{"formula": "Rb3OF", "sg": "C2/c", "xc": "DFT (r2SCAN)", "formation energy from the elements [eV/atom]": -1.73}
{"formula": "Mg32Pt16ZnSn15", "sg": "Fmm2", "xc": "DFT (r2SCAN)", "formation energy from the elements [eV/atom]": -0.60}
{"formula": "RuNi15Sr16O48", "sg": "P1", "xc": "r2SCAN+U", "formation energy from the elements [eV/atom]": -1.88}
{"formula": "InGeSe3", "sg": "R-3", "xc": "vdW-DF3-opt2", "formation energy from the elements [eV/atom]": -0.39}
{"formula": "Ga5As3Te3", "sg": "Pc", "xc": "DFT (r2SCAN)", "formation energy from the elements [eV/atom]": -0.41}
{"formula": "Ru3Ge7", "sg": "Im-3m", "xc": "DFT (r2SCAN)", "formation energy from the elements [eV/atom]": -0.16}
{"formula": "PdCa4O6", "sg": "R-3c", "xc": "DFT (r2SCAN)", "formation energy from the elements [eV/atom]": -2.54}
{"formula": "CuRh2Mg3", "sg": "P-3m1", "xc": "r2SCAN+rVV10", "formation energy from the elements [eV/atom]": -0.37}